{"formula": "WMoRuCo5", "sg": "No. 5", "case": "uniaxial [010] strain of -2.4%", "xc": "HSE06", "calculated band gap [eV]": 0.0}
{"formula": "BaMoV2O8", "sg": "No. 164", "xc": "GGA-PBEsol", "calculated band gap [eV]": 0.0}
{"formula": "MnAl6", "sg": "Cmcm", "xc": "r2SCAN-L", "calculated band gap [eV]": 0.0, "experimental value": "band gap = 0 eV (metallic, no gap)"}
{"formula": "fcc Ar", "sg": "Fm-3m", "xc": "GLLB-SC", "calculated band gap [eV]": 15.3, "experimental value": "band gap = 14.2 eV (fcc)"}
{"formula": "CaP2S4", "sg": "No. 87", "case": "at the lattice parameters of CaB2S4", "xc": "mBEEF", "calculated band gap [eV]": 0.0}
{"formula": "Cs4MgCdGe2", "sg": "C2/m", "xc": "PBEsol0", "calculated band gap [eV]": 1.2}
{"formula": "ScPdSn", "sg": "No. 189", "xc": "v2-sregTM", "calculated band gap [eV]": 0.0}
{"formula": "SbS", "sg": "No. 186", "xc": "HISS+SOC", "calculated band gap [eV]": 0.0}
{"formula": "TiMo2", "sg": "No. 194", "case": "at the lattice parameters of TiCr2", "xc": "HSE06", "calculated band gap [eV]": 0.0}
{"formula": "USbBi", "sg": "P4/nmm", "case": "+3.6% biaxial strain in the (001) plane, other dimensions held", "xc": "r²SCAN", "calculated band gap [eV]": 0.0}
{"formula": "Cs2CuTlF6", "sg": "Fm-3m", "xc": "r²SCAN", "calculated band gap [eV]": 0.4}
{"formula": "LiMgSc8Au2Zn4", "sg": "P2/m", "xc": "N12", "calculated band gap [eV]": 0.0}
{"formula": "Hg2Be3Se3Te2", "sg": "No. 8", "case": "uniaxial [010] strain of +2%", "xc": "GW (G0W0@r2SCAN)", "calculated band gap [eV]": 1.6}
{"formula": "Mn3CoGa4", "sg": "No. 123", "xc": "rev-vdW-DF2+SOC", "calculated band gap [eV]": 0.0}
{"formula": "C18H12N2S2", "sg": "No. 2", "case": "at p = 2 GPa", "xc": "LDA", "calculated band gap [eV]": 0.2}
{"formula": "LaPtPO", "sg": "No. 129", "case": "at the lattice parameters of LaPtAsO", "xc": "LAK", "calculated band gap [eV]": 0.0}